Calculated properties

Formula & Space group & Theory & Remark & Top optical phonon [cm⁻¹] \\
\hline
rutile nickel fluoride & - & PBE+U & without LO-TO splitting & 526 \\
ordered Si0.5Sn0.5 & R-3m & DFT-r2SCAN & without LO-TO splitting & 451 \\